Simulation summary

## Al1 Mo1 O4 [C2/m]
HSE06 hybrid DFT results
computed min. direct gap: 2.24 eV
computed Eg^SOC: 2.16 eV
density: 5.31 g/cm³
energy relative to competing phases: 23 meV atom⁻¹